- sodalite-type Mg₄P₆N₁₂S, Li at the Mg position: r2SCAN with HSE06 band edges (remark: further charges may be stable) acceptor ionization energy (1-/0) 1.47 eV, acceptor level (1-/0) below Ec 4.88 eV
- Ag₂P₂O₇(110) surface [C2/m], terminated by 2 O over Ag, from the bulk band edges: hybrid DFT (HSE06) IP 7.52 eV